Calculated properties

crystal	symmetry	system	functional	result
SrNiAs₂	Cmcm, No. 63	-	G0W0 from r²SCAN	G0W0 electron lifetime at 2 eV 7.2 fs; inelastic mean free path (IMFP) of 2 eV electrons from G₀W₀ 4.0 nm; inelastic mean free path (IMFP) of 5 eV electrons from G₀W₀ 1.8 nm; G0W0 quasiparticle lifetime of holes 2 eV below the Fermi level 4.7 fs; G0W0 hole inelastic mean free path at 2 eV 0.6 nm
ScZr3N4	Pm-3m	-	G0W0 from r²SCAN	G0W0 electron lifetime at 2 eV 6.7 fs; inelastic mean free path (IMFP) of 2 eV electrons from G₀W₀ 5.3 nm; inelastic mean free path (IMFP) of 5 eV electrons from G₀W₀ 1.4 nm; G0W0 quasiparticle lifetime of holes 2 eV below the Fermi level 6.5 fs; G0W0 hole inelastic mean free path at 2 eV 5.6 nm
Ca₂HgTl	Fm3̄m, No. 225	-	G0W0 from r²SCAN	G0W0 electron lifetime at 2 eV 8.3 fs; inelastic mean free path (IMFP) of 2 eV electrons from G₀W₀ 3.7 nm; inelastic mean free path (IMFP) of 5 eV electrons from G₀W₀ 0.5 nm; G0W0 quasiparticle lifetime of holes 2 eV below the Fermi level 2.2 fs; G0W0 hole inelastic mean free path at 2 eV 1.7 nm
D022 titanium trialuminide	-	-	G0W0 from r²SCAN	G0W0 electron lifetime at 2 eV 7.1 fs; inelastic mean free path (IMFP) of 2 eV electrons from G₀W₀ 2.0 nm; inelastic mean free path (IMFP) of 5 eV electrons from G₀W₀ 1.2 nm; G0W0 quasiparticle lifetime of holes 2 eV below the Fermi level 5.3 fs; G0W0 hole inelastic mean free path at 2 eV 4.3 nm
ZrVSi	P4/nmm	-	G0W0 from r²SCAN	G0W0 electron lifetime at 2 eV 6.9 fs; inelastic mean free path (IMFP) of 2 eV electrons from G₀W₀ 1.7 nm; inelastic mean free path (IMFP) of 5 eV electrons from G₀W₀ 0.5 nm; G0W0 quasiparticle lifetime of holes 2 eV below the Fermi level 6.0 fs; G0W0 hole inelastic mean free path at 2 eV 1.42 nm
SrAg4Cd	Cmmm	start: r²SCAN	G0W0 from r²SCAN	G0W0 electron lifetime at 2 eV 5.39 fs; inelastic mean free path (IMFP) of 2 eV electrons from G₀W₀ 4.2 nm; G0W0 quasiparticle lifetime of holes 2 eV below the Fermi level 5.3 fs; G0W0 hole inelastic mean free path at 2 eV 4.9 nm; inelastic mean free path (IMFP) of 5 eV electrons from G₀W₀ 1.2 nm
In₃Te₂	R3̄m, No. 166	-	G0W0 from r²SCAN	G0W0 electron lifetime at 2 eV 11.1 fs; inelastic mean free path (IMFP) of 2 eV electrons from G₀W₀ 9.4 nm; inelastic mean free path (IMFP) of 5 eV electrons from G₀W₀ 2.2 nm; G0W0 quasiparticle lifetime of holes 2 eV below the Fermi level 8.0 fs; G0W0 hole inelastic mean free path at 2 eV 4.6 nm
Ni₃Zn₄	P6₃/m, No. 176	-	G0W0 from r²SCAN	G0W0 electron lifetime at 2 eV 7.2 fs; inelastic mean free path (IMFP) of 2 eV electrons from G₀W₀ 6.7 nm; inelastic mean free path (IMFP) of 5 eV electrons from G₀W₀ 2.1 nm; G0W0 quasiparticle lifetime of holes 2 eV below the Fermi level 1.9 fs; G0W0 hole inelastic mean free path at 2 eV 0.2 nm
famatinite (Cu₃SbS₄)	-	start: r²SCAN	G0W0 from r²SCAN	G0W0 electron lifetime at 2 eV 8.9 fs; inelastic mean free path (IMFP) of 2 eV electrons from G₀W₀ 2.88 nm; G0W0 quasiparticle lifetime of holes 2 eV below the Fermi level 2.9 fs; G0W0 hole inelastic mean free path at 2 eV 0.3 nm; inelastic mean free path (IMFP) of 5 eV electrons from G₀W₀ 1.3 nm
Zr2B	R-3m	-	G0W0 from r²SCAN	G0W0 electron lifetime at 2 eV 4.4 fs; inelastic mean free path (IMFP) of 2 eV electrons from G₀W₀ 1.6 nm; inelastic mean free path (IMFP) of 5 eV electrons from G₀W₀ 0.5 nm; G0W0 quasiparticle lifetime of holes 2 eV below the Fermi level 3.4 fs; G0W0 hole inelastic mean free path at 2 eV 1.1 nm
Ba₄As₃	I4̄3d, No. 220	-	G0W0 from r²SCAN	G0W0 electron lifetime at 2 eV 10.7 fs; inelastic mean free path (IMFP) of 2 eV electrons from G₀W₀ 1.7 nm; inelastic mean free path (IMFP) of 5 eV electrons from G₀W₀ 0.49 nm
TiAl₃C₃	P6₃/mmc, No. 194	-	G0W0 from r²SCAN	G0W0 electron lifetime at 2 eV 2.72 fs; inelastic mean free path (IMFP) of 2 eV electrons from G₀W₀ 0.6 nm; inelastic mean free path (IMFP) of 5 eV electrons from G₀W₀ 1.1 nm; G0W0 quasiparticle lifetime of holes 2 eV below the Fermi level 17.4 fs; G0W0 hole inelastic mean free path at 2 eV 6.0 nm